Calculated properties

Task: estimate the PBEsol+D3(BJ) result for cubic ordered KBaAs0.25P0.75 (P-43m, cubic) (remark: doubtful: it includes the strain energy of another functional's geometry).
Answer: mixing energy relative to KBaP and KBaAs in the F-43m structure 1.102 meV atom⁻¹

Q: What does LDA give for tetragonal ordered KBaAs0.5P0.5 (P-4m2, tetragonal) (remark: doubtful: it includes the strain energy of another functional's geometry)?
A: The mixing energy relative to KBaP and KBaAs in the F-43m structure is 1.309 meV atom⁻¹.

Q: What does LDA give for cubic ordered KBaAs0.75P0.25 (P-43m, cubic) (remark: doubtful: it includes the strain energy of another functional's geometry)?
A: The mixing energy relative to KBaP and KBaAs in the F-43m structure is 0.922 meV atom⁻¹.